PBEsol predicts that a (100)-oriented MgCd4S5 surface in No. 119 (thickness t = 4.1 Å) has a surface energy γ of 0.40 J/m^2.
HSE06 gives the (110) surface of PdNi4 in I4/mmm (9.0 Å film) (remark: doubtful: it includes the strain energy of another functional's geometry) a surface energy γ of 1.26 J/m^2.
rev-vdW-DF2 predicts that the (001) surface of TaNbGe in Pnma (4.2 Å film) (remark: doubtful: it includes the strain energy of another functional's geometry) has a surface energy γ of 2.29 J/m^2.
r2SCAN gives a (11-20)-oriented MgCd2HgTe4 surface in No. 160 (thickness t = 9.2 Å) a surface energy γ of 0.26 J/m^2.
r2SCAN+rVV10 gives a (001)-oriented Ra2ZrO4 surface in No. 139 (thickness t = 13.8 Å) a surface energy γ of 0.60 J/m^2.
LDA predicts that the (10-10) surface of ScCoGe in P-62m (16.5 Å film) (remark: doubtful: it includes the strain energy of another functional's geometry) has a surface energy γ of 2.36 J/m^2.
SevenNet-0 (machine-learned potential) gives a (11-20)-oriented Ga3AlAs4 surface in No. 156 (thickness t = 8.0 Å) a surface energy γ of 0.49 J/m^2.
r2SCAN gives a (10-10)-oriented Ca2PbBr6 surface in No. 162 (thickness t = 12.6 Å) a surface energy γ of 0.35 J/m^2.
PET-OMat-S (machine-learned potential) gives a (0001)-oriented Pt2Cu surface in No. 194 (thickness t = 13.2 Å) a surface energy γ of 0.97 J/m^2.
LDA gives the (110) surface of Ru3CoNiAl5 in P4mm (6.3 Å film) (remark: doubtful: it includes the strain energy of another functional's geometry) a surface energy γ of 2.64 J/m^2.
LDA predicts that a (10-10)-oriented delta-Pd2Al3 surface in No. 164 (thickness t = 18.2 Å) (remark: doubtful: it includes the strain energy of another functional's geometry) has a surface energy γ of 2.07 J/m^2.
BLYP predicts that a (100)-oriented SrCaMgAsSb surface in No. 36 (thickness t = 9.0 Å) (remark: doubtful: it includes the strain energy of another functional's geometry) has a surface energy γ of 0.73 J/m^2.
SevenNet-l3i5 (machine-learned potential) gives a (10-10)-oriented Ca2Au6Sb surface in No. 164 (thickness t = 11.0 Å) a surface energy γ of 0.63 J/m^2.
LDA gives a (110)-oriented La3Pt2Si4 surface in No. 12 (thickness t = 7.8 Å) (remark: doubtful: it includes the strain energy of another functional's geometry) a surface energy γ of 1.44 J/m^2.
PBEsol predicts that a (100)-oriented InAl2As2Sb surface in No. 119 (thickness t = 10.6 Å) has a surface energy γ of 0.64 J/m^2.
PET-OMat-S (machine-learned potential) gives a (010)-oriented Li5ReN4 surface in No. 59 (thickness t = 13.4 Å) a surface energy γ of 0.87 J/m^2.